First-principles data

## monoclinic ZrO2 (P21/c), Ga on Zr's site next to Ta on Zr's site, charge -1, spin 1/2, about C1 symmetry, nucleus: Ta with 7 O at 2.02 to 2.22 Å, part of the defect and with the most spin
r2SCAN on HSE06 geometries results
remark: transition-metal guests' couplings missed their lab check; the orbital term is left out, and may be large; the isotropic part lacks core polarization; in a test radical the isotropic part was over 25% off the all-electron value
A_dip(¹⁸¹Ta) (A∥ = A_iso + 2A_dip): 58.3 MHz

## monoclinic HfO2 (#14), pair made of Si at the Hf position and Ta at the Hf position (Si_Hf–Ta_Hf), charge 0, spin 1/2, about C1 symmetry, nucleus: Ta with 7 O at 1.97 to 2.24 Å, part of the defect, 4.0 Å from the atom with the most spin
r2SCAN on HSE06 geometries results
remark: transition-metal guests' couplings missed their lab check; the isotropic part lacks core polarization; in a test radical the isotropic part was over 25% off the all-electron value
A_dip(¹⁸¹Ta) (A∥ = A_iso + 2A_dip): 1.31 MHz